First-principles data

With rev-vdW-DF2, we obtain for adsorbed CCCC on Al/Ni-terminated NiAl(110) a shortest bond from adsorbate C to surface Al of 1.99 Å, a shortest bond from adsorbate C to surface Ni of 2.05 Å and a longest C-C bond length within the adsorbate of 1.35 Å.